Calculated properties

We ran r2SCAN + SOC + Boltzmann transport with a constant mean free path on PdSrSi (space group P2<sub>1</sub>3) (r2SCAN-relaxed structure) (remark: not checked against measurements) and found that its transverse Lorentz-force magnetoresistance Δρ/ρ (mean over three axes, B × MFP = 100 T nm) is 1.2 %, its transverse Lorentz-force magnetoresistance Δρ/ρ (mean over three axes, B × MFP = 1000 T nm) is 46 %, its longitudinal orbital magnetoresistance Δρ/ρ at Bℓ = 100 T nm, averaged over three axes is 0.33 % and its longitudinal orbital magnetoresistance Δρ/ρ at Bℓ = 1000 T nm, averaged over three axes is 5.0 %. We ran optB88-vdW//rev-vdW-DF2 on the reaction CH3C(CH2)CHC(CH2)(CH3)O* → dmpd* + O* on Ru(10-15) (dmpd: 2,4-dimethylpentadienyl) (remark: the same calculation in rev-vdW-DF2 missed its lab check) and found that its activation energy (E<sub>a</sub>) relative to the adsorbed reactant state is 0.53 eV. We ran r2SCAN-D4//ωB97X-D3(BJ) on IrF<sub>2</sub>Cl⁻ formation by electron attachment to gas-phase IrF<sub>3</sub>Cl with loss of a neutral fluorine atom (remark: not checked against measurements; a ground state's spin is unsure) and found that its thermodynamic threshold energy at 0 K is 1.12 eV. We ran HSE06 on r2SCAN geometries on an In atom (bonded to 5 O; to 4 O without the defect; 2.40 Å from the defect) at interstitial H (charge +1; as a hydroxyl; nearest metals In at 2.4 Å, In at 2.7 Å, Zn at 2.8 Å, Ga at 2.8 Å and In at 2.9 Å) in amorphous InGaZnO4 (remark: such values missed their lab check, which had only other elements; a learned potential made the glass) and found that its ¹¹⁵In NMR quadrupolar coupling parameter C_Q is -198 MHz. We ran r2SCAN on r2SCAN+rVV10 geometries on a C atom (bonded to 3 H and Al; one of 5 alike) of intact adsorbed Al2Me6 on silanol-terminated SiO<sub>2</sub> (α-cristobalite, (101) face) with 4.9 single ≡Si–OH sites per nm² (θ = 0.61 nm⁻²) (remark: partly dissociated, with a bond stretched by over 18%) and found that its ground-state q<sub>Bader</sub>(C) is -0.71 e, its atoms-in-molecules (AIM) charge on C with the core vacancy present and its charge counted is -1.38 e, its ΔN<sub>Bader</sub> of the adsorbate (core-hole state minus ground state, overestimates charge transfer) is 0.08 and its spread of the C 1s initial-state shifts across like atoms (highest minus lowest) is 0.52 eV. We ran r2SCAN+rVV10 on hydroxyl-covered β-Ga<sub>2</sub>O<sub>3</sub>(010) (5.8 bridging and 5.8 terminal OH/nm²) after OH-to-F ligand exchange at 11.6 sites/nm² (1.37 nm² slab cell) (remark: a rebuilt layer, which a real surface needn't reach) and found that its initial mean Bader charge of surface Ga later bonded to 1 added F is 1.97 e, its mean net atomic charge (Bader) after modification, surface Ga with 1 added F neighbours is 2.00 e, its d<sub>bb</sub>(Ga–O), mean over intact back bonds, before modification, surface Ga bonded to 1 added F is 1.841 Å and its mean Ga–O back-bond length after modification, intact back bonds of surface Ga bonded to 1 added F is 1.838 Å. We ran r2SCAN+rVV10 on m-phase Hf<sub>0.5</sub>Zr<sub>0.5</sub>O<sub>2</sub> (P21/c) containing calcium at 6.25% and niobium at 12.5% of all cations (zero external stress, random alloy modelled by one Hf<sub>13</sub>Zr<sub>13</sub>Nb<sub>4</sub>Ca<sub>2</sub>O<sub>64</sub> SQS) and found that its β angle is 99.2 deg and its cell volume divided by the number of cation sites is 34.55 Å^3. We ran r2SCAN+rVV10 on the reaction AlCl3 → AlCl2* + Cl* (dissociative adsorption) on Mo(110) surface, no adsorbates or surface termination groups (in-plane supercell area 1.12 nm²) (remark: not checked against measurements; other bonds change too) and found that its energy of the product relative to the separated reactants is -3.89 eV. When isolated Li atom on defective free-standing ML 1T-TiS<sub>2</sub> (one V_S, upper S sublayer) is calculated with RPBE on r2SCAN+rVV10 geometries (remark: the same calculation in r2SCAN+rVV10 missed its lab check), the adsorption energy at the most stable site, relative to the isolated atom (positive = bound) is 3.10 eV, the saddle-point energy for passing through, measured from the free-atom limit is -0.95 eV, the energy of the most strongly bound site measured from the adatom state on the pristine sheet is 0.07 eV and the E<sub>TS</sub> for penetration vs. adatom on the pristine sheet is 2.22 eV. We ran DFT-r2SCAN on MoSi<sub>2</sub> (molybdenum disilicide) (space group I4/mmm) (C11b-type structure, fully relaxed shear deformation in the (010)[100] system) and found that its bond distance r_Mo–Si (bond with the largest elongation, shear strain 0%) is 2.605 Å, its bond distance r_Mo–Si (bond with the largest elongation, shear strain 1.4%) is 2.619 Å, its bond distance r_Mo–Si (bond with the largest elongation, shear strain 3.5%) is 2.641 Å, its bond distance r_Mo–Si (bond with the largest elongation, shear strain 7%) is 2.681 Å, its bond distance r_Mo–Si (bond with the largest elongation, shear strain 10.5%) is 2.724 Å and its bond distance r_Mo–Si (bond with the largest elongation, shear strain 14%) is 2.770 Å. When the reaction SiH2Cl2(g) → SiHCl2* + H* (dissociative adsorption) at the two atoms of one dimer (bare Ge and bare Ge) on otherwise chlorine-covered germanium (001)-(2×1) surface (in-plane supercell area 2.56 nm²) is calculated with r2SCAN+rVV10 (remark: not checked against measurements), the E<sub>ads</sub> before reaction (negative = bound) is -0.72 eV and the energy of the product relative to the separated reactants is -1.67 eV. When Al<sub>0.83</sub>Sc<sub>0.17</sub>N in the flat-layer P6_3/mmc-type hexagonal structure (planarity imposed), 2.08% of cation sites occupied by Lu (zero external stress, random alloy modelled by one Al<sub>39</sub>Sc<sub>8</sub>LuN<sub>48</sub> SQS) is calculated with r2SCAN+rVV10, the cell volume divided by the number of cation sites is 20.83 Å^3 and the c/a ratio is 1.253. When the decomposition of surface-bound CNC(CH3)(O)NC to surface-bound CNC(CH3)NC and oxygen adatom on Ni(111) is calculated with harmonic transition-state theory on r2SCAN+rVV10//rev-vdW-DF2 (remark: the same calculation in rev-vdW-DF2 missed its lab check on barriers), the log10 k<sub>fwd</sub> (s⁻¹) at 200 °C is 11.2, the log10 k<sub>fwd</sub> (s⁻¹) at 300 °C is 11.4, the log10 k<sub>fwd</sub> (s⁻¹) at 400 °C is 11.6 and the log10 k<sub>b</sub> (s⁻¹ per site, unit coverages) at 300 °C is -0.2. We ran r2SCAN+rVV10 on a free-standing (001) film of 8 cation layers cut from monoclinic (P21/c) HfO2 (bare) (remark: not checked against measurements) and found that its surface stress σ<sub>s</sub> parallel to the 5.09 Å side of the cell (+ tensile, − compressive) is 3.08 N/m, its tension-positive surface stress at right angles to the cell's 5.09 Å side is 4.13 N/m and its absolute off-diagonal component of the surface stress tensor, with one axis along the 5.09 Å cell edge is 5.70 N/m. We ran DFT-PBEsol on the band of the bend of SiH bonded to three C (2 modes per cell) at the reacting site before the step H* + H* → H2(g) (at an atom of a step's edge and the lower terrace's nearest (C-H and Si-H); with very narrow terraces) on H-covered 4H-SiC(0001) with bilayer steps (2.6 nm² cell) (remark: less sure, as it couples to atoms that were held) and found that its intensity-weighted average harmonic wavenumber is 758 cm^-1. We ran ωB97M-V/C-PCM//B3LYP-D4 on the splitting of the germanium–hydrogen bond of GeH(SiH<sub>3</sub>)(OH)–H (a cluster mimicking SiGe) by the HF<sub>2</sub>⁻ anion in water (explicit solvation by 3 further H2O, 1 mol dm⁻³ etchant, by an associative mechanism) (remark: this method missed its lab check; the change with temperature is unreliable; ωB97M-V's barriers for Ge and SiGe are far above those from measured etch rates) and found that its log10 of the per-bond transition state theory rate in s⁻¹ at 80 °C in 1 M etchant is -6.1. When the gas-phase dissociation SnF4(NCMe)⁺ (rearranged) → SnF3(NCMe) + F⁺ (NCMe: acetonitrile) is calculated with ωB97M-V//ωB97X-D3(BJ) (remark: not checked against measurements), the D(0 K) is 11.24 eV. When the reaction N-H* + Hf(OiPr)4 → N-Hf(OiPr)3* + iPrOH (Hf(OiPr)4 = tetraisopropoxohafnium) at a full inhibitor layer of acetylacetone (enol) (bound by Hacac + NH2* → C5H7O2* + NH3; 3.4 per nm²), less one molecule per cell, on amorphous Si<sub>3</sub>N<sub>4</sub>, surface groups: 4.3 NH<sub>2</sub>/nm² + 4.3 NH/nm² (supercell area 1.16 nm², p<sub>gas</sub> = 10 Pa) is calculated with transition-state theory on optB88-vdW//r2SCAN+rVV10 (remark: not checked against measurements; crowded by its periodic images; from a constrained structure, not a true saddle; its edge-sharing tetrahedra may be unusually reactive; one patch of a glass that a learned potential made; the slab has a lower form; with estimated vibrations), the activation energy of the reaction from the adsorbed state, from the local Arrhenius slope at 250 °C is 2.75 eV and the base-10 logarithm of the unimolecular rate constant from the adsorbed state in s⁻¹ at 250 °C is -13.4. When In on Nb's site in B-Nb2O5 (space group C2/c) is calculated with r2SCAN with HSE06 band edges (remark: a further charge may be stable), the most positive stable charge is 0.00 e and the lowest stable charge state is -2 e. We ran r2SCAN + SOC + Boltzmann transport with a constant mean free path on Rh3Pb2S2 (space group R-3m) (r2SCAN structure) (remark: not checked against measurements) and found that its transverse Lorentz-force magnetoresistance Δρ/ρ (mean over three axes, B × MFP = 100 T nm) is 1.6 %, its transverse Lorentz-force magnetoresistance Δρ/ρ (mean over three axes, B × MFP = 1000 T nm) is 44 %, its longitudinal orbital magnetoresistance Δρ/ρ at Bℓ = 100 T nm, averaged over three axes is 1.0 % and its longitudinal orbital magnetoresistance Δρ/ρ at Bℓ = 1000 T nm, averaged over three axes is 26 %. When a pair of neutral C and W atoms in vacuum (spin treatment: unrestricted, state: lowest found) is calculated with scalar-relativistic r2SCAN, the S² expectation value at an internuclear distance of 1.1 Å is 2.32, the S² expectation value at an internuclear distance of 1.2 Å is 2.02, the S² expectation value at an internuclear distance of 1.3 Å is 2.01, the S² expectation value at an internuclear distance of 1.4 Å is 2.01 and the S² expectation value at an internuclear distance of 1.5 Å is 2.02. When an O atom (bonded to 2 In and 1 Ga; 3.07 Å from the defect) at interstitial H (charge -1; as a hydroxyl; nearest metals Ga at 2.4 Å, In at 2.6 Å, In at 2.7 Å, In at 2.8 Å and In at 3.2 Å) in amorphous indium gallium zinc oxide with an atomic ratio of In:Ga:Zn = 4:1:1 is calculated with HSE06 on r2SCAN geometries (remark: such values missed their lab check; a learned potential made the glass; metals trap two of the electrons, and in HSE06 such forms are almost never as stable as charge +1; includes a lasting rearrangement of the glass), the ¹⁷O quadrupolar coupling constant C_Q is 5.97 MHz. When Pca21-phase HfO<sub>2</sub> doped with 3.12% La and 3.12% Gd (cation-site basis) and containing 1.56% compensating O vacancies (O-site basis) (zero external stress, random alloy modelled by one Hf<sub>30</sub>LaGdO<sub>63</sub> SQS) is calculated with r2SCAN+rVV10, the average dynamical charge of La, Born (transverse) is 4.24 e, the average dynamical charge of Hf, Born (transverse) is 5.18 e, the average dynamical charge of Gd, Born (transverse) is 4.03 e and the average dynamical charge of O, Born (transverse) is -2.60 e. When the reaction Si(NH<sub>2</sub>)<sub>3</sub>(NHSiH<sub>3</sub>) + H<sub>2</sub>O → NH<sub>3</sub> + Si(OH)(NH<sub>2</sub>)<sub>2</sub>(NHSiH<sub>3</sub>) in aqueous solution (non-ionized species at 1 mol·L⁻¹ in pure water, solvent not modeled explicitly) is calculated with LC-ωPBE-D3(BJ)/SMD//B3LYP-D4 (remark: checked against only a few measurements), the free energy of reaction ΔG<sub>r</sub> (T = 25 °C) is -47.8 kJ/mol.